Computed values

Crystal, Case, Theory, Smallest bond length between O of the adsorbate and Mo of the surface [Å], Smallest bond length between C of the adsorbate and Mo of the surface [Å], Longest O–C bond in the adsorbed species [Å], Adsorbate C–H bond length [Å], Adsorbate O–H bond length [Å]
HCOOH on Mo(110) with 1.7 preadsorbed (CH3)3CN per nm², 1.75 nm² cell, rev-vdW-DF2, 2.15, 2.21, 1.48, 1.10, 0.98